Computed values

Formula  System  Method  Remark  Result
a 4-layer stack of MoSe2 in AbA BcB CbC BcB stacking  sites lettered from the bottom, anions in capitals  HSE06 on r²SCAN+rVV10 geometries  not checked against measurements  difference in mean electrostatic potential at the atomic sites (layer 2 minus layer 1, counted from the bottom) -38.2 mV; difference in mean electrostatic potential at the atomic sites (layer 3 minus layer 2, counted from the bottom) -1.2 mV; difference in mean electrostatic potential at the atomic sites (layer 4 minus layer 3, counted from the bottom) -7.7 mV
stack of α-In2Se3 (fourfold side down), α-In2Se3 (fourfold side up) and α-In2Se3 (fourfold side down) (bottom to top) in AbBcA BaCcB CaAbC stacking  registry given bottom first, anions in caps  DFT (LDA)  not checked against measurements  difference in mean electrostatic potential at the atomic sites (layer 2 minus layer 1, counted from the bottom) 43.8 mV; difference in mean electrostatic potential at the atomic sites (layer 3 minus layer 2, counted from the bottom) -39.3 mV
5-layer stack of WSe2 in AbA BcB CbC BaB AcA stacking  registry given bottom first, anions in caps  HSE06 on r²SCAN+rVV10 geometries  not checked against measurements  difference in mean electrostatic potential at the atomic sites (layer 2 minus layer 1, counted from the bottom) -36.5 mV; difference in mean electrostatic potential at the atomic sites (layer 3 minus layer 2, counted from the bottom) -0.9 mV; difference in mean electrostatic potential at the atomic sites (layer 4 minus layer 3, counted from the bottom) -45.5 mV; difference in mean electrostatic potential at the atomic sites (layer 5 minus layer 4, counted from the bottom) -51.9 mV
5-layer stack of BN in Ab Bc Ca Ab Ba stacking  registry given bottom first, anions in caps  optB86b-vdW  not checked against measurements  difference in mean electrostatic potential at the atomic sites (layer 2 minus layer 1, counted from the bottom) 163.1 mV; difference in mean electrostatic potential at the atomic sites (layer 3 minus layer 2, counted from the bottom) 147.1 mV; difference in mean electrostatic potential at the atomic sites (layer 4 minus layer 3, counted from the bottom) 142.9 mV; difference in mean electrostatic potential at the atomic sites (layer 5 minus layer 4, counted from the bottom) -19.2 mV
a 5-layer stack of WS2 in AbA BcB AbA BcB CaC stacking  sites lettered from the bottom, anions in capitals  HSE06 on r²SCAN+rVV10 geometries  not checked against measurements  difference in mean electrostatic potential at the atomic sites (layer 2 minus layer 1, counted from the bottom) -41.2 mV; difference in mean electrostatic potential at the atomic sites (layer 3 minus layer 2, counted from the bottom) 48.9 mV; difference in mean electrostatic potential at the atomic sites (layer 4 minus layer 3, counted from the bottom) -49.4 mV; difference in mean electrostatic potential at the atomic sites (layer 5 minus layer 4, counted from the bottom) -54.7 mV
a 4-layer stack of MoS2 in AbA CaC AbA BaB stacking  sites lettered from the bottom, anions in capitals  r²SCAN+rVV10  not checked against measurements  difference in mean electrostatic potential at the atomic sites (layer 2 minus layer 1, counted from the bottom) 61.8 mV; net electron transfer from layer 1 to the overlying layer 2 -1.82 ×10¹² cm⁻²; difference in mean electrostatic potential at the atomic sites (layer 3 minus layer 2, counted from the bottom) -55.7 mV; net electron transfer from layer 2 to the overlying layer 3 1.79 ×10¹² cm⁻²; difference in mean electrostatic potential at the atomic sites (layer 4 minus layer 3, counted from the bottom) -8.5 mV; net electron transfer from layer 3 to the overlying layer 4 0.05 ×10¹² cm⁻²
5-layer stack of GaSe in AbbA BccB AbbA BccB AbbA stacking  registry given bottom first, anions in caps  DFT (LDA)  not checked against measurements  difference in mean electrostatic potential at the atomic sites (layer 2 minus layer 1, counted from the bottom) -22.3 mV; difference in mean electrostatic potential at the atomic sites (layer 3 minus layer 2, counted from the bottom) 35.1 mV; difference in mean electrostatic potential at the atomic sites (layer 4 minus layer 3, counted from the bottom) -35.1 mV; difference in mean electrostatic potential at the atomic sites (layer 5 minus layer 4, counted from the bottom) 22.3 mV
4-layer stack of GaS in AbbA BccB CaaC AbbA stacking  registry given bottom first, anions in caps  rev-vdW-DF2  not checked against measurements  difference in mean electrostatic potential at the atomic sites (layer 2 minus layer 1, counted from the bottom) -8.7 mV; difference in mean electrostatic potential at the atomic sites (layer 3 minus layer 2, counted from the bottom) -16.4 mV; difference in mean electrostatic potential at the atomic sites (layer 4 minus layer 3, counted from the bottom) -23.3 mV